First-principles data

MgCdSn2O6 (R3), +3% uniaxial strain along [0001] / PET-OMAD-S+D3(BJ) (machine-learned potential) / average volume per atom 12.1 Å³/atom